Q: What does LDA give for IrNi2Co (P4/mmm, #123) (remark: doubtful: it includes the strain energy of another functional's geometry)?
A: The energy of mixing from CoIr3 and CoNi3 in the Pm-3m structure is 49.42 meV/atom.